Calculations on RbSbO<sub>2</sub> (space group #15) with r2SCAN+rVV10 yield a formation energy of -1.67 eV per atom. With DFT (r2SCAN), we obtain for LiTcGa2 (space group I4/mmm) a formation energy of -0.26 eV per atom. With DFT (r2SCAN), we obtain for Pb<sub>2</sub>YSbO<sub>6</sub> (space group #225) a formation energy of -2.01 eV per atom. With DFT (r2SCAN), we obtain for Th<sub>2</sub>Tc<sub>3</sub>Ga (space group #63) a formation energy of -0.27 eV per atom. With DFT (r2SCAN), we obtain for Cs<sub>2</sub>IBrF<sub>2</sub> (space group #107) a formation energy of -1.97 eV per atom. With DFT (r2SCAN), we obtain for Sr<sub>3</sub>O<sub>2</sub>(CN<sub>2</sub>) (space group #164) a formation energy of -1.95 eV per atom. With rev-vdW-DF2, we obtain for rhombohedral tin telluride a formation energy of -0.31 eV per atom. As measured, SnTe (cubic, Fm-3m) has a formation enthalpy of -61.1 kJ/mol. Calculations on Ca<sub>2</sub>Pd<sub>2</sub>H (space group #123) with DFT (r2SCAN) yield a formation energy of -0.64 eV per atom. With optB86b-vdW, we obtain for beryllium imide (space group #129) a formation energy of -0.86 eV per atom. With DFT (PBE), we obtain for MoBeB<sub>4</sub> (space group #191) a formation energy of -0.10 eV per atom. With optB88-vdW, we obtain for Ca3PN (space group R-3) a formation energy of -1.14 eV per atom. With DFT (r2SCAN), we obtain for PdGa<sub>5</sub> (space group #140) a formation energy of -0.22 eV per atom. With DFT (PBEsol), we obtain for RuRhCuSn (space group #216) a formation energy of -0.09 eV per atom. Calculations on Hf<sub>2</sub>BSe MAX phase with DFT (LDA) yield a formation energy of -1.11 eV per atom. With DFT (r2SCAN), we obtain for MgAl<sub>2</sub>Se<sub>4</sub> (space group #166) a formation energy of -1.14 eV per atom. Calculations on LaIr3Ga2 (space group Cmmm) with DFT (r2SCAN) yield a formation energy of -0.55 eV per atom. With DFT (r2SCAN), we obtain for LaY (space group #59) a formation energy of 0.05 eV per atom. With DFT (r2SCAN), we obtain for LuPdPb (space group #189) a formation energy of -0.73 eV per atom. With r2SCAN+rVV10, we obtain for Sc2Zn5 (space group P4/mbm) a formation energy of -0.09 eV per atom. Calculations on barium thioaluminate (space group #97) with DFT (r2SCAN) yield a formation energy of -1.73 eV per atom. With DFT (r2SCAN), we obtain for Th<sub>3</sub>As<sub>4</sub> (space group #220) a formation energy of -1.56 eV per atom. With DFT (PBEsol), we obtain for Ba8Pt3As (space group P-3m1) a formation energy of -0.63 eV per atom. Calculations on CdSiSe<sub>3</sub> (space group #122) with DFT (r2SCAN) yield a formation energy of -0.59 eV per atom. Calculations on ThAuGe (space group #187) with DFT (r2SCAN) yield a formation energy of -0.81 eV per atom.